Mo₅O₂F₁₃ in #65 / r2SCAN / maximum local magnetic moment 1.67 μB / spontaneous magnetization 0.00 T / magnitude of the spin polarization at the Fermi level 0.0 % / energy advantage of parallel spin alignment over the best alternative arrangement -62 meV per magnetic atom
L10 VRh / r2SCAN / B0 254 GPa
Rb₂PdSe₂ in #71 / r2SCAN+rVV10 / net magnetization 0.00 μB/atom
DyAl2Ge2 in P-3m1 / r2SCAN / volume 20.5 A^3/atom
hexagonal tantalum disilicide / PBE / density 8.95 g/cm3 / E_compound − E_competing phases -151 meV atom⁻¹ / atomisation energy per atom 6.23 eV per atom / density of states at the Fermi level 0.36 per eV per atom; vs experiment: density = 9.14 g/cm³ (C40)
Sr2CrRuO6 in P63mc / r2SCAN / calculated minimum direct band gap 0.83 eV
LiMnTcBr₆ in #149 / r2SCAN+U+rVV10 / formation energy -1.02 eV per atom
MnRuAs in P4/nmm / r2SCAN / density 8.05 g/cm3 / atomisation energy per atom 4.48 eV per atom / density of states at the Fermi level 0.443 per eV per atom